| crystal | symmetry | case | experiment | method | remark | result |
|---|---|---|---|---|---|---|
| MoS2Te2W | Pm | - | - | optB86b-vdW | doubtful: it includes the strain energy of another functional's geometry | formation energy -0.46 eV atom⁻¹ |
| CSi | P-6m2 | nanosheet, 1 layer | CSi (phase not stated): ionisation energy 6.46 eV (p-type; sum of electron affinity and band gap) | DFT (LDA) | - | ionization potential 5.28 eV |
| Cd5HgSTe5 | P3m1 | P substituting for Te (site 5 of 5), 1 in 15 | - | DFT-PBE | - | a 4.566 angstrom; lattice constant c 22.59 angstrom; average of the 4 shortest interatomic distances from the doping site 2.526 angstrom; atomic volume change ΔΩ/Ω0 -2.086 % |
| dolomite-type B2CaO6Sn | - | Sb_{Sn}, 1 in 4 | - | DFT-PBE | - | a 4.933 angstrom; lattice constant c 16.43 angstrom; average of the 6 shortest interatomic distances from the doping site 2.158 angstrom; atomic volume change ΔΩ/Ω0 1.099 % |
| Al2Ga2InP5 | R3m | - | - | DFT-PBEsol | - | bulk modulus B0 81 GPa |
| SiO2 | P1 | N substituting for O (site 5 of 8), 12.5% N | undoped SiO2 (quartz, P3121): band gap 9.0 eV (approximate) | DFT-PBEsol | - | calculated width of the largest electronic gap close to EF 4.203 eV; calculated E_LUMO − E_HOMO 0.513 eV |
| CHf4N2 | I4/mmm | (100) surface plane, 11.2 Å film | - | DFT (LDA) | - | mean nearest-neighbor separation 2.190 angstrom; geometric slab thickness excluding atomic radii 9.066 angstrom; minimum nearest-neighbour distance 2.137 angstrom |
| Ag2BiInLi4 | R3m | (11-20) surface plane, 11.6 Å film | - | RPBE | - | work function Φ 3.40 eV |